* diamond cubic silicon in #227, Ge_Si-Cᵢ pair, charge -1, spin 1/2, about Cs symmetry, nucleus: Si with 1 C at 1.80 Å and 3 Si at 2.32 to 2.44 Å, 2.72 Å from the atom with the most spin: PBEsol on HSE06 geometries (remark: the isotropic part lacks core polarization) isotropic HFCC of ²⁹Si -43.1 MHz, axial component b of the ²⁹Si hyperfine tensor (A∥ = a + 2b) -0.41 MHz